First-principles data

* amorphous SiBCN (hydrogen content 8 at.%, cell composition Si₂₈B₂₄N₅₄C₈H₁₀), reaction B-C + NH3 → B-NH2 + H-C of one molecule with one B-C bond, one typical scissile bond (1.55 Å), attack at B bearing 2 N and 1 C, leaving-group C attached to 2 B and 2 Si at 99°, 111° and 118° to the scissile bond: r2SCAN+rVV10 (remark: this method missed its lab check on reaction energies; the glass is a bond-switching model; this glass's gap and easiest reactions may be those of defects) ΔGr (T = 25 °C, pi = 1 bar for every gas) 0.60 eV, ΔGr (T = 400 °C, pi = 1 bar for every gas) 1.24 eV, ΔGr (T = 900 °C, pi = 1 bar for every gas) 2.06 eV
* phosphosilicate glass (PSG) with P:Si = 1:8 (Si₃₂P₄O₇₄ model), reaction Si-O + HCl → Si-Cl + H-O of one molecule with one Si-O bond, at a typical Si–O–Si linkage of 141°, breaking bond 1.62 Å, target Si bonded to 4 O, leaving O to 2 Si: r2SCAN+rVV10 (remark: this method missed its lab check on reaction energies; the glass is a bond-switching model; other bonds change too) ΔGr (T = 25 °C, pi = 1 bar for every gas) 1.55 eV, ΔGr (T = 400 °C, pi = 1 bar for every gas) 2.10 eV, ΔGr (T = 900 °C, pi = 1 bar for every gas) 2.79 eV
* OSG network (SiCOH) of composition Si₃₂C₁₆O₄₈H₃₂ whose bridging units are 25% CH₂, reaction Si-O + NH3 → Si-NH2 + H-O of one molecule with one Si-O bond, at a typical Si–O–Si linkage of 144°, breaking bond 1.62 Å, target Si bonded to 4 O, leaving O to 2 Si: r2SCAN+rVV10 (remark: this method missed its lab check on reaction energies; the glass is a bond-switching model) ΔGr (T = 25 °C, pi = 1 bar for every gas) 1.67 eV, ΔGr (T = 400 °C, pi = 1 bar for every gas) 2.27 eV, ΔGr (T = 900 °C, pi = 1 bar for every gas) 3.02 eV
* amorphous Si₃₆F₈O₆₈ representing fluorosilicate glass (SiOF) with 7 at.% F, reaction Si-O + HCl → Si-Cl + H-O of one molecule with one Si-O bond, attack on the Si of an SiO4 unit at one 1.63 Å bond chosen for a low saddle point, leaving O shared by 2 Si with a bridging angle of 132°: r2SCAN+rVV10 (remark: this method missed its lab check on reaction energies; the glass is a bond-switching model) ΔGr (T = 25 °C, pi = 1 bar for every gas) 1.29 eV, ΔGr (T = 400 °C, pi = 1 bar for every gas) 1.86 eV, ΔGr (T = 900 °C, pi = 1 bar for every gas) 2.58 eV
* amorphous Si₄₀C₄₄H₆₀ (SiC:H, [H] = 42 at.%), reaction Si-H + H2O → Si-OH + H2 of one molecule with one Si-H bond, for a single 1.48 Å bond judged typical, the attacked silicon binding hydrogen at 1.48 Å and three carbon atoms at 1.92, 1.93 and 2.03 Å, the leaving hydrogen binding 1 Si: r2SCAN+rVV10 (remark: this method missed its lab check on reaction energies; the glass is a bond-switching model) ΔG_rxn (25 °C, gas-phase byproduct, each gas at 1 bar) -0.70 eV, ΔG_rxn (400 °C, gas-phase byproduct, each gas at 1 bar) -0.58 eV, ΔG_rxn (900 °C, gas-phase byproduct, each gas at 1 bar) -0.46 eV
* carbon-doped oxide (SiCOH) with two CH3 for every three Si (amorphous Si₂₇C₁₈O₄₅H₅₄ model), reaction Si-CH3 + H2S → Si-SH + CH4 of one molecule with one Si-CH3 bond, one bond chosen as representative, 1.85 Å long, coordination 3 O + 1 C at the attacked Si and 3 H + 1 Si at the leaving C, angles to the bond at that C 108°, 112°, 113°: r2SCAN+rVV10 (remark: this method missed its lab check on reaction energies; the glass is a bond-switching model) ΔG_rxn (25 °C, gas-phase byproduct, each gas at 1 bar) -0.53 eV, ΔG_rxn (400 °C, gas-phase byproduct, each gas at 1 bar) -0.44 eV, ΔG_rxn (900 °C, gas-phase byproduct, each gas at 1 bar) -0.30 eV